Computed values

EAM (force field) gives tetragonal Ag1 Al1 Co1 Ti1 [P4mm, tetragonal] (remark: doubtful: it relaxed to a cell whose proportions differ from the given one's by over 8%) a G$_{VRH}$ of 37.23 GPa, a Young's modulus E in the Hill approximation of 100.2 GPa, an elastic stiffness constant C$_{11}$ of 181.8 GPa, an elastic stiffness constant C$_{12}$ of 62.21 GPa, an elastic stiffness constant C$_{13}$ of 92.27 GPa and an elastic stiffness constant C$_{33}$ of 122.7 GPa.